Computed values

Calculations on β-Si3N4(0001) with 6.0 NH2 and 6.0 NH per nm², after F-for-NH2 exchange at 0.7 per nm² (1.50 nm² slab cell) with r²SCAN+rVV10 yield a number of broken back bonds in the cell of 0.0. Calculations on the reaction [Pd(OH)3(H2O)3]⁺(aq) ⇌ [Pd(OH)4(H2O)2](aq) + H⁺(aq) with ωB97M-V/SMD//B3LYP-D4 with no outer waters and a literature proton hydration energy (remark: this method missed its lab check; the method's mean absolute error on like measurements is 4.1 log units) yield a pKa at 25 °C of 0.9 and a standard Gibbs energy of reaction at 25 °C of 5.2 kJ/mol. Calculations on F on O's site in amorphous InGaZnO4 (at an O site originally bonded to Zn at 1.96 Å, In at 2.03 Å, In at 2.08 Å, Fermi level at the conduction band minimum, against ½F2 and ½O2) with HSE06 hybrid DFT (remark: a learned potential made the glass; not checked against measurements; one site in one model) yield a formation energy (charge +1) of -0.70 eV. With r²SCAN + T-matrix and Boltzmann transport, we obtain for Y substituting for In in zinc-blende indium arsenide (charge-neutral) (remark: this method missed its lab check; the host's gap nearly or wholly closes in this functional) a threshold defect concentration (lowering the lattice thermal conductivity at 300 K by 10%) of 7.8e+18 cm⁻³ and a threshold defect concentration (lowering the lattice thermal conductivity at 300 K by 50%) of 1.5e+20 cm⁻³. Calculations on Cr on Sc's site in Al3Sc (space group Pm-3m) with r2SCAN meta-GGA yield a relaxation volume (216-site supercell) of -7.0 Å³, a distance from the defect atom to the nearest Al atom of 2.83 Å, a Bader charge of the Cr defect atom of 0.20 e and a local magnetic moment of the Cr defect atom along the cell's of 3.10 μB. With ωB97M-V without VV10//ωB97X-D3(BJ), we obtain for gaseous Ge(allyl)2 (name: bis(allyl)germanium) a dipole moment of 0.70 D. Calculations on the reaction Mo(PhEt)2 → Mo(PhEt)* + PhEt* (Mo(PhEt)2 = bis(ethylbenzene)molybdenum) at a full inhibitor layer of bis(dimethylamino)dimethylsilane (bound by SiMe2(NMe2)2 → SiC4H12N* + C2H6N*; 1.1 per nm²), less one molecule per cell, on clean TiN (100) facet (in-plane cell area 1.78 nm²) with r²SCAN+rVV10 (remark: not checked against measurements; a structure isn't fully relaxed) yield a reaction energy (from the separated reactants to the adsorbed products) of -2.23 eV. With HSE06 hybrid DFT, we obtain for a vacancy of O in rutile GeO2 (space group P42/mnm) (charge +1, spin 1/2, about C2v symmetry, nucleus: O with 3 Ge at 1.86 to 1.95 Å, 1.86 Å from the atom with the most spin) (remark: this charge is never the stable one) a principal ¹⁷O hyperfine value (smallest in size) of -130 MHz, a principal ¹⁷O hyperfine value (middle in size) of -132 MHz, a principal ¹⁷O hyperfine value (largest in size) of -175 MHz and a core-polarization part of the isotropic ¹⁷O hyperfine coupling of 8.56 MHz.